Calculations on an O atom (neighbours Ga at 1.86 Å (which has 4 O), Ga at 1.87 Å (4 O), Ga at 2.05 Å (5 O), Zn at 2.17 Å (4 O)) in amorphous InGaZnO₄ (sample 7, generated by quenching, no defect introduced, smeared by 1 eV, energy axis anchored to the peak position measured for ZnO) with LAK with a full core hole on r2SCAN geometries (remark: not checked against measurements; a learned potential made the glass) yield an O K-edge peak absorption cross section (single peak) of 1.15 Mb.

With r2SCAN with a full core hole, we obtain for an O atom (neighbours Ga at 1.84 Å (which has 5 O), Ga at 1.86 Å (4 O), Ga at 1.97 Å (6 O)) in amorphous Ga₂O₃ (sample 3, generated by quenching, no defect introduced, smeared by 1 eV, energy axis anchored to the peak position measured for ZnO) (remark: not checked against measurements; a learned potential made the glass) a cross section at the 1st of 2 maxima in the O K-edge NEXAFS spectrum of 1.22 Mb and an absolute height of the 2nd of 2 peaks in the oxygen K-edge absorption spectrum of 1.01 Mb.